First-principles data

With PBEsol, we obtain for the (11-20) MgCrF6 surface (space group P312) (4.8 Å film) an ionisation energy of 7.5 eV.

With HSE06, we obtain for the (100) surface of Mg3SnSe4 (space group I-42m) (6.1 Å film) an ionisation energy of 5.7 eV.

With vdW-DF-cx, we obtain for Hf substituting for Y in a sheet of YI3 (1 in 8) an ionisation energy of 3.9 eV.

Calculations on a nanosheet of pyrophyllite dehydroxylate (Al2Si4O11) (2 layers) with HSE06+D3 yield an ionisation energy of 8.1 eV.